Calculated properties

An N atom (bonded to 2 C and Al; one of 4 alike) of gaseous tris(dimethylamido)aluminium dimer ([Al(NMe2)3]2) (single molecule in vacuum) was studied in PBEsol ΔSCF on r2SCAN+rVV10 geometries (remark: its lab check passed, but lacked some of these elements), where its N 1s BE (vs. E_vac, one-point calibration to experiment) equals 403.14 eV and its N 1s chemical shift referenced to the nitrogen atom bonded to 3 H in the free NH3 molecule equals -2.38 eV.